GaO3Si(11-20) surface (P-31m), d_slab = 7.0 Å / DFT-r2SCAN / ionisation energy 7.63 eV
BaRuIrGe2 (I-4m2), (100) surface, 8.5 Å film / r²SCAN+SOC / EA 3.80 eV
D88 Si3Zr5, silicon-site copper (Cu_Si), 1 in every 12 substituted / DFT-r2SCAN (remark: doubtful) / ΔE_sub 2.27 eV
potassium hydrogen selenite (P-1) / DFT-r2SCAN / calculated largest E_g near the Fermi energy 4.789 eV / calculated energy separation between the highest filled and lowest empty states 4.789 eV